DFT results

- tetragonal Ni4CoSi10 [I4/m], at 5 GPa: DFT-LDA density of electronic states g(E) within roughly 0.4 eV on either side of the Fermi level 0.215 states/eV per atom
- Sb16Te3 [R-3m], +1% biaxial strain in the (0001) plane: PBE+D3(BJ) density of electronic states g(E) within roughly 0.4 eV on either side of the Fermi level 0.216 states/eV per atom, energy relative to the unstrained structure 1.643 meV/atom, half-trace of the in-plane stress tensor (compression negative) 0.872 GPa
- cubic Sn3As4 [I-43d], at 20 GPa: GGA-PBE density of electronic states g(E) within roughly 0.4 eV on either side of the Fermi level 0.523 states/eV per atom
- tetragonal LaCaC12 [P4/mmm]: rev-vdW-DF2 density of electronic states g(E) within roughly 0.4 eV on either side of the Fermi level 0.648 states/eV per atom
- W3C [Pnma], -2.4% biaxial strain in the (010) plane: LAK density of electronic states g(E) within roughly 0.4 eV on either side of the Fermi level 0.394 states/eV per atom
- WReS4 [P21/m], at 2 GPa: r2SCAN+D3(BJ) density of electronic states g(E) within roughly 0.4 eV on either side of the Fermi level 0.303 states/eV per atom
- Co2AuCu3Sn6 [P312]: GGA-PBEsol density of electronic states g(E) within roughly 0.4 eV on either side of the Fermi level 0.515 states/eV per atom
- TaMo3S6Se2 [Pm], +2% biaxial strain in the (001) plane, other dimensions held: GFN1-xTB (tight binding) density of electronic states g(E) within roughly 0.4 eV on either side of the Fermi level 0.342 states/eV per atom
- tetragonal Fe4AsPCl2 [P4mm], +3% biaxial strain in the (001) plane, other dimensions held: PBE+D3(BJ) density of electronic states g(E) within roughly 0.4 eV on either side of the Fermi level 0.715 states/eV per atom, near-EF spin polarization -13.57 %, highest spin magnetic moment among all atomic sites 2.350 μ_B, half-trace of the in-plane stress tensor (compression negative) 4.429 GPa
- orthorhombic AlAuPt10P2 [Pmmm], +2.25% biaxial strain in the (001) plane: AM05 (remark: doubtful) density of electronic states g(E) within roughly 0.4 eV on either side of the Fermi level 0.435 states/eV per atom
- AlTi3C2 MAX phase: GGA-PBE density of electronic states g(E) within roughly 0.4 eV on either side of the Fermi level 0.323 states/eV per atom
- orthorhombic I [Fmmm], at 2 GPa: PBE+D3(BJ) density of electronic states g(E) within roughly 0.4 eV on either side of the Fermi level 0.517 states/eV per atom
- orthorhombic NiFe3B2 [Cmcm], +1% biaxial strain in the (001) plane: r2SCAN meta-GGA density of electronic states g(E) within roughly 0.4 eV on either side of the Fermi level 0.490 states/eV per atom, near-EF spin polarization -41.64 %, highest spin magnetic moment among all atomic sites 2.558 μ_B, energy relative to the unstrained structure 2.308 meV/atom, half-trace of the in-plane stress tensor (compression negative) 3.908 GPa
- Ge2InGa3S8 [C222], on the lattice of Ge2BiGa3S8: GGA-PBEsol density of electronic states g(E) within roughly 0.4 eV on either side of the Fermi level 0.271 states/eV per atom
- TiPO4 [Cmcm], +1% biaxial strain in the (010) plane: PBE+U (remark: doubtful) density of electronic states g(E) within roughly 0.4 eV on either side of the Fermi level 0.117 states/eV per atom
- orthorhombic Nb2ZrHfO8 [Pmm2], +1.5% biaxial strain in the (001) plane: GGA-PBE (remark: doubtful: the average over energy may be far from the value at the Fermi level itself, and can even change the other way) density of electronic states g(E) within roughly 0.4 eV on either side of the Fermi level 0.506 states/eV per atom